Task: estimate the LAK on r²SCAN geometries result for a Zn atom (neighbours O at 1.97, 2.01, 2.06 and 2.08 Å; nearest metal Ga at 2.84 Å; 2.54 Å from the defect) at an O vacancy (charge +2; the missing O was bonded to 2 In and 2 Zn; nearest metals In at 2.4 Å, Zn at 2.4 Å, In at 2.4 Å, Zn at 2.5 Å and Zn at 3.2 Å) in InGaZnO4 quenched into the amorphous state at 270 K ps⁻¹ (remark: such values missed their lab check; a learned potential made the glass).
Answer: nuclear quadrupole coupling constant C_Q of ⁶⁷Zn -15.3 MHz and electric field gradient asymmetry parameter 0.80